Within r2SCAN+U, LaMoO₄ (space group Cmcm, no. 63) (remark: without LO-TO splitting) is found to have a top zone-centre optical mode of 825 cm⁻¹.

SnGe2Te3 (space group Immm) was studied in r2SCAN+rVV10 (remark: has imaginary modes; without LO-TO splitting), where its top zone-centre optical mode equals 134 cm⁻¹.

Sn₄P₃ (space group R3̄m, no. 166) was studied in r²SCAN (remark: without LO-TO splitting), where its top zone-centre optical mode equals 249 cm⁻¹.

Within r²SCAN, ZnInCrSe4 (space group Imma) (remark: without LO-TO splitting) is found to have a top zone-centre optical mode of 269 cm⁻¹.

Within r²SCAN, MgAuF₅ (space group P1̄, no. 2) (remark: without LO-TO splitting) is found to have a top zone-centre optical mode of 615 cm⁻¹.

AgVO(AsO₄) (space group C2/c, no. 15) was studied in r2SCAN+U (remark: has imaginary modes; without LO-TO splitting), where its top zone-centre optical mode equals 884 cm⁻¹.

Within r2SCAN+U, ordered W₀.₅Mo₀.₅O₂ (space group Cmmm, no. 65) (remark: without LO-TO splitting) is found to have a top zone-centre optical mode of 772 cm⁻¹.

Within r2SCAN+rVV10, PbO (space group Aem2) (remark: without LO-TO splitting) is found to have a top zone-centre optical mode of 438 cm⁻¹.